Compound & Symmetry & System & Functional & Remark & Result \\
\hline
LaMnSbO$_6$ & No. 149 & external pressure of 9 GPa & PBEsol+U & - & volume 12.4 Å³/atom \\
Fe$_8$Al$_2$Si & No. 12 & AFM, alternating (010) planes & DFT (PBEsol) & - & density of states within about 0.4 eV of the Fermi level 1.185 states/eV per atom; largest spin moment on one atom 1.747 μB; energy relative to the ferromagnetic start 102.4 meV per Fe atom \\
cubic antiperovskite Sr$_3$SnO & - & (001) in-plane biaxial strain of -3%, no out-of-plane cell relaxation & TPSS & - & energy relative to the unstrained cell 19.37 meV/atom; mean in-plane stress, positive in tension -4.021 GPa \\
Hf$_4$Ti$_2$SiGe$_3$ & No. 38 & -1.2% axial strain in the [100] direction & r2SCAN meta-GGA & - & longest distance from Ge to its first shell of neighbours 2.823 Å; mean transverse strain 0.330 % \\
CH$_4$N$_2$Te & No. 62 & - & r²SCAN+D3(BJ) & - & volume 13.6 Å³/atom \\
Ag$_3$AsSe$_4$ & No. 215 & - & PET-MAD-S 1.6 (machine-learned potential) & - & longitudinal speed of sound in a polycrystal 3.341 km/s; transverse speed of sound in a polycrystal 1.418 km/s; elastic Debye temperature 160.6 K \\
Rb$_2$NaTa$_3$O$_9$ & No. 164 & - & MACE-MPA-0 (machine-learned potential) & - & shear modulus (Hill average) 113.7 GPa; Young's modulus (Hill average) 281.5 GPa; elastic constant C11 326.7 GPa; elastic constant C12 98.41 GPa; elastic constant C13 114.1 GPa; elastic constant C33 307.7 GPa \\
CoNi$_6$Sb & No. 123 & (110) in-plane biaxial strain of +0.5% & GAM & - & density of states within about 0.2 eV of the Fermi level 1.289 states/eV per atom; spin polarisation near the Fermi level -74.95 %; largest spin moment on one atom 2.060 μB \\
PdNiSn$_4$ & No. 123 & +0.75% axial strain in the [001] direction & SOGGA & - & volume 20.9 Å³/atom \\
CdGa4P4S & R3m & - & PET-OMAD-S (machine-learned potential) & - & shear modulus (Hill average) 38.33 GPa; Young's modulus (Hill average) 98.14 GPa; elastic constant C11 131.1 GPa; elastic constant C12 47.22 GPa; elastic constant C13 40.59 GPa; elastic constant C33 151.0 GPa \\
B27 titanium monosilicide & - & sheared by +2.4% between the [001] and [100] axes & N12 & - & density of states within about 0.2 eV of the Fermi level 0.328 states/eV per atom; energy relative to the unstrained cell 2.789 meV/atom; shear stress 2.597 GPa \\
AlB2-type chromium diboride & No. 191 & (0001) in-plane biaxial strain of +3%, no out-of-plane cell relaxation & DFT (PBEsol) & - & orbital moment of the most magnetic element -0.023 μB; energy relative to the unstrained cell 29.79 meV/atom; mean in-plane stress, positive in tension 20.32 GPa \\
MnCo$_7$ & No. 225 & - & r2SCAN meta-GGA & - & magnetic moment 1.99 μB/atom \\
Al4MnPd5 & P4/mmm & - & DFT (PBEsol) & not the ground state & formation energy -0.75 eV/atom \\
MgZnSe$_2$ & No. 31 & - & CAM-B3LYP & - & calculated band gap 5.60 eV \\
VPt$_2$S$_2$Se$_4$ & No. 164 & ferromagnetic & DFT-LDA & - & density of states within about 0.4 eV of the Fermi level 0.432 states/eV per atom; spin polarisation near the Fermi level 64.89 %; largest spin moment on one atom 1.404 μB \\
SrMg$_2$Cu$_2$ & No. 139 & - & HSE06 hybrid DFT & - & formation energy -0.06 eV/atom \\
Co4Pt5Cu & P4/mmm & - & DFT (PBEsol) & - & elastic constant C11 448.9 GPa; elastic constant C12 117.5 GPa; elastic constant C13 189.8 GPa; elastic constant C33 330.9 GPa; elastic constant C44 139.5 GPa; Poisson's ratio (Hill average) 0.297 \\
Al$_4$NP$_2$As & No. 156 & - & MACE-MPA-0 (machine-learned potential) & - & volume 18.7 Å³/atom \\
MoPd$_5$Te & No. 123 & at the lattice parameters of CrPd$_5$Te & TM & - & density of states within about 0.4 eV of the Fermi level 1.049 states/eV per atom \\
PuGa$_2$ & No. 191 & - & DFT (PBEsol) & - & density of states within about 0.2 eV of the Fermi level 2.009 states/eV per atom; mean Fermi velocity 1.426 10⁵ m/s; spin polarisation near the Fermi level 69.83 %; largest spin moment on one atom 5.014 μB \\
AuCd2AlTe4 & I-42m & - & MACE-MPA-0+D3(BJ) (machine-learned potential) & without LO-TO splitting & highest zone-center phonon 283 cm-1 \\
MoCo4Ga3 & P4/mmm & - & r2SCAN meta-GGA & without LO-TO splitting & highest zone-center phonon 277 cm-1 \\
BaSrZr$_2$O$_6$ & No. 51 & Pmma configuration, 67% heteroatomic pairs & r2SCAN meta-GGA & - & density 5.787 g/cm³; mean distance to the nearest neighbour 2.208 Å; lattice constant a 8.295 Å; lattice constant b 5.891 Å; lattice constant c 5.912 Å \\
Fe3CoPt2 & P2/m & -3.6% biaxial strain in the (010) plane, other dimensions held & DFT (PBEsol) & - & magnetic moment 1.74 μB/atom \\
ZrTiSe$_2$Te$_2$ & No. 156 & external pressure of 1.5 GPa & HSE06 hybrid DFT & - & calculated band gap 0.00 eV \\
tetragonal scheelite BVO & - & - & TASK & - & electron effective mass 1.19 m_e \\
CuAuSn & I4/mmm & +1.2% uniaxial strain along [100] & r2SCAN meta-GGA & - & volume 18.2 Å³/atom \\
ZrPt$_3$Se$_6$Te$_2$ & No. 156 & - & MS-PBEl & doubtful: it includes the strain energy of another functional's geometry & formation energy -0.61 eV/atom \\
TiBr$_2$I$_2$ & No. 65 & sheared by +1.8% between the [001] and [100] axes & CAM-B3LYP & - & calculated band gap 4.01 eV \\
Ti2MoAl & P4/mmm & - & r²SCAN+SOC & - & density of states within about 0.2 eV of the Fermi level 0.616 states/eV per atom; mean Fermi velocity 3.803 10⁵ m/s \\
CaMg2AsSb & P3m1 & - & DFT (PBEsol) & - & calculated band gap 0.92 eV \\